In4NiIr [P4/mmm, No. 123], in the IrNiSn4 lattice
functional: HISS
remark: without LO-TO splitting
top zone-centre optical mode: 184 1/cm

MoBiN3 [Pmc21, No. 26]
functional: PBEsol
remark: doubtful
direction-averaged optical dielectric constant: 15.84
static refractive index n(0) averaged over directions: 3.979

zincblende lead telluride [F-43m, No. 216]
functional: r2SCAN
ω_max(Γ) of the simulation cell: 103.2 1/cm

Li5Mn [Cmmm, No. 65], in the MnPt5 lattice
functional: MS-B86bl
density of states N(E) averaged over approximately EF ± 0.2 eV: 0.523 states/eV per atom
spin polarisation in the vicinity of the Fermi level: -24.91 %
largest on-site spin moment: 4.137 Bohr magnetons